Computed values

Compound  Space group  System  Method  Ionisation energy [eV]
trigonal Cd2SeS  P3m1  (11-20)-oriented surface  r2SCAN+rVV10  6.1
monoclinic ZnIn2TeS3  P2/m  (001)-oriented surface  r2SCAN+rVV10  5.9
Ag2CdSiTe4  I-42m  (001) surface  r2SCAN  5.1
orthorhombic Sr2Bi2Se5  Pnma  (100)-oriented surface  r2SCAN+rVV10  5.6